DFT results

| formula | space group | case | method | mean outward NN displacement Δr around the defect [Å] | maximum atomic displacement in the host lattice [Å] |
|---|---|---|---|---|---|
| Rh5PdSe8 | I-4m2 | neutral Se antisite on the Rh site (4-fold site), supercell of 28 atoms | r²SCAN | 0.204 | 0.248 |
| Nb2Cr3Co | R-3m | neutral Nb vacancy, 24-atom cell | GGA-PBEsol | -0.039 | 0.184 |
| Sr2MnS2F2 | P-4m2 | neutral Sr vacancy defect, supercell of 28 atoms | GGA-PBEsol | 0.232 | 0.235 |
| ordered Sn0.0625Ge0.6875Si0.25 | P1 | neutral Ge vacancy defect (site 4 of 11), supercell of 32 atoms | GGA-PBEsol | -0.263 | 0.577 |
| potassium tetrafluoropalladate(II) (K2PdF4) | P4/mmm | neutral Pd vacancy defect, supercell of 28 atoms | r²SCAN | 0.149 | 0.447 |
| TaNb5As2P4 | Cm | neutral As vacancy defect (site 1 of 2), supercell of 36 atoms | r²SCAN | 0.004 | 0.060 |
| ordered Sc0.25In0.25Al0.5N | Pmm2 | neutral Al vacancy defect (site 1 of 2), supercell of 32 atoms | r²SCAN | 0.155 | 0.173 |
| Y4As3Te | P6_3/mmc | neutral As vacancy defect (site 1 of 2), supercell of 48 atoms | r²SCAN | 0.071 | 0.071 |
| Nb2Co3Cu | R-3m | neutral Nb vacancy defect, supercell of 24 atoms | r²SCAN | -0.050 | 0.265 |
| Al2PAs | P3m1 | neutral P vacancy (site 2 of 4), 64-atom cell | r²SCAN | -0.139 | 0.383 |
| CsYIn2Br6 | R3 | neutral Y-on-In antisite (site 2 of 2), 30-atom cell | r²SCAN | -0.348 | 0.730 |
| NbPdGe | P-62m | neutral Nb antisite on the Pd site, supercell of 27 atoms | r²SCAN | 0.107 | 0.160 |
| Ti6Ga2C | P-62m | neutral C-on-Ga antisite, 27-atom cell | r²SCAN | -0.177 | 0.260 |
| TiRuZn | I4mm | neutral Zn antisite on the Ru site, supercell of 27 atoms | r²SCAN | 0.005 | 0.077 |
| PbCd5S3Te3 | Cm | neutral S antisite on the Te site (next to 4 Cd), supercell of 36 atoms | HSE | -0.233 | 0.273 |
| Ti3MoSi4 | Cmc2_1 | neutral Mo vacancy defect, supercell of 32 atoms | r²SCAN | -0.089 | 0.129 |
| ordered W0.5Mo0.5STe | P-3m1 | neutral Te vacancy defect (site 2 of 2), supercell of 48 atoms | r2SCAN+rVV10 | -0.100 | 0.130 |
| ZrTiSi | P31m | neutral Zr vacancy defect, supercell of 27 atoms | r²SCAN | -0.011 | 0.117 |
| Hf3SiO8 | P-43m | neutral O vacancy defect (3-fold site), supercell of 48 atoms | HSE | -0.061 | 0.071 |
| silver chloride (AgCl) | R3m | neutral Cl vacancy defect (site 1 of 3), supercell of 24 atoms | r²SCAN | -0.762 | 1.294 |
| V2WMoS8 | P3m1 | neutral S vacancy (site 6 of 8), 36-atom cell | r2SCAN+D3(BJ) | -0.036 | 0.036 |
| Ta3W2 | I4/mmm | neutral Ta antisite on the W site, supercell of 25 atoms | r²SCAN | 0.029 | 0.032 |
| Ba2Cu2SSe2 | C2/m | neutral Se vacancy defect, supercell of 28 atoms | HSE | -0.183 | 0.371 |
| Zr6CoAs2 | P31m | neutral Zr vacancy defect (13-fold site), supercell of 27 atoms | r²SCAN | -0.014 | 0.173 |